{"compound": "CoAl(110) on YF3(111) (β-YF3 structure)", "method": "r2SCAN+rVV10", "remark": "this method failed a lab check: a work of adhesion's change between two substrates", "work of separation (WoS) [J/m2]": 0.68, "work of adhesion (lesser of the work of separation and twice the metal surface energy) [J/m2]": 0.68, "Young contact angle θY [°]": 138}
{"compound": "Cmcm VB(111) on R3m KBrO3(11-20)", "method": "r2SCAN+rVV10", "remark": "this method failed a lab check: work of separation", "work of interfacial separation [J/m2]": 5.36}
{"compound": "Pnma GeS(100) on Pnma MgB4(100)", "method": "r2SCAN+rVV10", "work of interfacial separation [J/m2]": 0.61, "minimum atom–atom distance between film and substrate [Å]": 2.26}
{"compound": "rhombohedral PtTe (0001)/cubic Nb₃Al₂C (110) stack", "method": "r2SCAN+rVV10", "work of interfacial separation [J/m2]": 1.51, "minimum atom–atom distance between film and substrate [Å]": 2.62, "V_CPD [eV]": 0.72}
{"compound": "bcc Cr (100)/tetragonal InBi (001) stack", "method": "r2SCAN+rVV10", "work of interfacial separation [J/m2]": 1.66, "minimum atom–atom distance between film and substrate [Å]": 2.76, "V_CPD [eV]": -0.73}
{"compound": "P63/mcm Y5Si3(0001) on P4/mmm MnPd(110)", "method": "r2SCAN+rVV10", "work of interfacial separation [J/m2]": 2.79, "minimum atom–atom distance between film and substrate [Å]": 2.43, "V_CPD [eV]": -0.72}
{"compound": "cubic CdSe (110)/pyrochlore La₂Zr₂O₇ (110) stack", "method": "r2SCAN+rVV10", "work of interfacial separation [J/m2]": 0.50, "minimum atom–atom distance between film and substrate [Å]": 2.19, "interface dipole potential [eV]": 0.90}
{"compound": "tetragonal ZrSiS (001)/tetragonal ZnGa₂Se₄ (001) stack", "method": "r2SCAN+rVV10", "remark": "this method failed a lab check: work of separation", "work of interfacial separation [J/m2]": 0.47}
{"compound": "cubic YIr₂ (111)/trigonal Ge₂As₂Te₅ (0001) stack", "method": "r2SCAN+rVV10", "remark": "this method failed a lab check: work of separation", "work of interfacial separation [J/m2]": 1.96}
{"compound": "cubic InP (110)/half-Heusler LiAlGe (110) stack", "method": "r2SCAN+rVV10", "work of interfacial separation [J/m2]": 1.86, "minimum atom–atom distance between film and substrate [Å]": 2.42, "interface dipole potential [eV]": 0.47}
{"compound": "orthorhombic Si₂N₂O (010)/orthorhombic AlTaO₄ (010) stack", "method": "r2SCAN+rVV10", "work of interfacial separation [J/m2]": 2.90, "minimum atom–atom distance between film and substrate [Å]": 1.72, "interface dipole potential [eV]": 1.67}
{"compound": "orthorhombic Rb₂PtS₂ (011)/triclinic Nb₂Se₉ (010) stack", "method": "r2SCAN+rVV10", "work of interfacial separation [J/m2]": 0.47, "minimum atom–atom distance between film and substrate [Å]": 2.99, "interface dipole potential [eV]": -2.58}
{"compound": "WC-type ZrTe (112̄0)/hexagonal ZnS (0001)A [4H polytype] stack", "method": "r2SCAN+rVV10", "remark": "this method failed a lab check: work of separation", "work of interfacial separation [J/m2]": 1.38}
{"compound": "rock-salt HoAs (100)/cubic InP (100) stack", "method": "r2SCAN+rVV10", "remark": "this method failed a lab check: work of separation", "work of interfacial separation [J/m2]": 1.28}
{"compound": "P42/mnm RuO2(110) on Pnnm RuSb2(010)", "method": "r2SCAN+rVV10", "remark": "this method failed a lab check: work of separation", "work of interfacial separation [J/m2]": 1.38}
{"compound": "Au(001) on Si-ended RuSi(111) (caesium chloride structure)", "method": "r2SCAN+rVV10", "work of separation (WoS) [J/m2]": 2.50, "work of adhesion (lesser of the work of separation and twice the metal surface energy) [J/m2]": 2.50, "interlayer distance at the interface [Å]": 1.81}